Q: What does DFT (r2SCAN) give for a La$_{3}$Ru gate on a-HfO$_{2}$ (remark: a learned potential made the glass; this method failed a lab check: effective work function on HfO₂)?
A: The eWF is 3.253 eV.

Q: What does DFT (r2SCAN) give for a crystalline WYN$_{2}$ gate on a-HfO$_{2}$, with 4.5 O/nm² at the interface (remark: a learned potential made the glass; this method failed its lab check)?
A: The eWF is 3.906 eV.

Q: What does DFT (r2SCAN) give for crystalline NbC on amorphous Al2O3 with 4.5 O/nm² between them (remark: a learned potential made the glass; this method failed its lab check)?
A: The eWF is 4.083 eV.

Q: What does DFT (r2SCAN) give for a crystalline W$_{3}$TiN$_{4}$ gate on a-HfO$_{2}$, with 4.5 O/nm² at the interface (remark: a learned potential made the glass; this method failed its lab check)?
A: The eWF is 4.780 eV.

Task: estimate the DFT (r2SCAN) result for a largely disordered Sc$_{3}$W gate on a-ZrO$_{2}$ (remark: a learned potential made the glass; this method failed its lab check).
Answer: eWF 3.453 eV

Q: What does DFT (r2SCAN) give for crystalline CrPd on amorphous HfSiO4 with 4.5 O/nm² between them (remark: a learned potential made the glass; this method failed its lab check)?
A: The eWF is 5.215 eV.

Q: What does DFT (r2SCAN) give for crystalline MoWN2 on amorphous HfSiO4 (remark: a learned potential made the glass; this method failed its lab check)?
A: The eWF is 4.763 eV.

Q: What does DFT (r2SCAN) give for a crystalline MoTiN$_{2}$ gate on a-Al$_{2}$O$_{3}$ (remark: a learned potential made the glass; this method failed its lab check)?
A: The eWF is 3.566 eV.

Q: What does DFT (r2SCAN) give for a largely disordered PbTi gate on a-Al$_{2}$O$_{3}$, with 4.5 O/nm² at the interface (remark: a learned potential made the glass; this method failed its lab check)?
A: The eWF is 4.015 eV.

Task: estimate the DFT (r2SCAN) result for a largely disordered RhTi gate on a-HfO$_{2}$, with 2 O/nm² at the interface (remark: a learned potential made the glass; this method failed its lab check).
Answer: eWF 4.133 eV

Task: estimate the DFT (r2SCAN) result for a crystalline Ta$_{3}$ZrN$_{4}$ gate on a-HfO$_{2}$, with 4.5 O/nm² at the interface (remark: a learned potential made the glass; this method failed its lab check).
Answer: eWF 4.403 eV

Task: estimate the DFT (r2SCAN) result for a crystalline Ta$_{3}$WN$_{4}$ gate on a-HfO$_{2}$ (remark: a learned potential made the glass; this method failed its lab check).
Answer: eWF 4.441 eV